binary-encounter-Bethe (BEB) theory on Hartree-Fock orbitals with an ωB97M-V threshold predicts that gaseous V(OiPr)2 (name: diisopropoxovanadium) (remark: not checked against measurements; Hartree-Fock's electronic state may differ from DFT's) has a total cross section for ionization by electron impact at 8 eV of 0.0682 Å², a total cross section for ionization by electron impact at 10 eV of 0.224 Å², a total cross section for ionization by electron impact at 12 eV of 0.558 Å², a total cross section for ionization by electron impact at 15 eV of 2.20 Å², a total cross section for ionization by electron impact at 20 eV of 6.82 Å² and a total cross section for ionization by electron impact at 30 eV of 14.0 Å².
binary-encounter-Bethe (BEB) theory on Hartree-Fock orbitals with an ωB97M-V threshold predicts that gaseous HfI (name: hafnium monoiodide) (remark: not checked against measurements; its ionization threshold is unsure; Hartree-Fock's electronic state may differ from DFT's) has a total cross section for ionization by electron impact at 8 eV of 0.340 Å², a total cross section for ionization by electron impact at 10 eV of 1.34 Å², a total cross section for ionization by electron impact at 12 eV of 2.84 Å², a total cross section for ionization by electron impact at 15 eV of 5.26 Å², a total cross section for ionization by electron impact at 20 eV of 7.96 Å² and a total cross section for ionization by electron impact at 30 eV of 10.5 Å².
binary-encounter-Bethe (BEB) theory on Hartree-Fock orbitals with an ωB97M-V threshold gives gaseous Si(NC4H8) (name: (pyrrolidino)silicon) (remark: not checked against measurements) a total cross section for ionization by electron impact at 8 eV of 0.627 Å², a total cross section for ionization by electron impact at 10 eV of 1.22 Å², a total cross section for ionization by electron impact at 12 eV of 2.09 Å², a total cross section for ionization by electron impact at 15 eV of 3.73 Å², a total cross section for ionization by electron impact at 20 eV of 6.96 Å² and a total cross section for ionization by electron impact at 30 eV of 11.6 Å².
binary-encounter-Bethe (BEB) theory on Hartree-Fock orbitals with an ωB97M-V threshold predicts that gaseous ZrI2 (name: zirconium diiodide) (remark: not checked against measurements; Hartree-Fock's electronic state may differ from DFT's) has a total cross section for ionization by electron impact at 8 eV of 0.121 Å², a total cross section for ionization by electron impact at 10 eV of 0.497 Å², a total cross section for ionization by electron impact at 12 eV of 2.27 Å², a total cross section for ionization by electron impact at 15 eV of 5.62 Å², a total cross section for ionization by electron impact at 20 eV of 9.62 Å² and a total cross section for ionization by electron impact at 30 eV of 13.6 Å².
binary-encounter-Bethe (BEB) theory on Hartree-Fock orbitals with an ωB97M-V threshold predicts that gaseous B(SiH3)2 (name: bis(silyl)boron) (remark: not checked against measurements) has a total cross section for ionization by electron impact at 8 eV of 0.0889 Å², a total cross section for ionization by electron impact at 10 eV of 0.447 Å², a total cross section for ionization by electron impact at 12 eV of 0.807 Å², a total cross section for ionization by electron impact at 15 eV of 2.21 Å², a total cross section for ionization by electron impact at 20 eV of 5.05 Å² and a total cross section for ionization by electron impact at 30 eV of 8.78 Å².
binary-encounter-Bethe (BEB) theory on Hartree-Fock orbitals with an ωB97M-V threshold gives gaseous AlH(OSiMe3) (name: hydrido(trimethylsiloxo)aluminium) (remark: not checked against measurements) a total cross section for ionization by electron impact at 8 eV of 0.109 Å², a total cross section for ionization by electron impact at 10 eV of 0.536 Å², a total cross section for ionization by electron impact at 12 eV of 1.01 Å², a total cross section for ionization by electron impact at 15 eV of 2.41 Å², a total cross section for ionization by electron impact at 20 eV of 6.32 Å² and a total cross section for ionization by electron impact at 30 eV of 11.6 Å².
binary-encounter-Bethe (BEB) theory on Hartree-Fock orbitals with an ωB97M-V threshold predicts that gaseous Mo(EtCp)H2 (name: (ethylcyclopentadienyl)dihydridomolybdenum) (remark: not checked against measurements; Hartree-Fock's electronic state may differ from DFT's) has a total cross section for ionization by electron impact at 8 eV of 0.0547 Å², a total cross section for ionization by electron impact at 10 eV of 0.480 Å², a total cross section for ionization by electron impact at 12 eV of 1.61 Å², a total cross section for ionization by electron impact at 15 eV of 3.87 Å², a total cross section for ionization by electron impact at 20 eV of 8.40 Å² and a total cross section for ionization by electron impact at 30 eV of 14.9 Å².
binary-encounter-Bethe (BEB) theory on Hartree-Fock orbitals with an ωB97M-V threshold predicts that gaseous AlH(OiPr) (name: hydrido(isopropoxo)aluminium) (remark: not checked against measurements) has a total cross section for ionization by electron impact at 8 eV of 0.104 Å², a total cross section for ionization by electron impact at 10 eV of 0.528 Å², a total cross section for ionization by electron impact at 12 eV of 0.903 Å², a total cross section for ionization by electron impact at 15 eV of 2.09 Å², a total cross section for ionization by electron impact at 20 eV of 4.92 Å² and a total cross section for ionization by electron impact at 30 eV of 8.98 Å².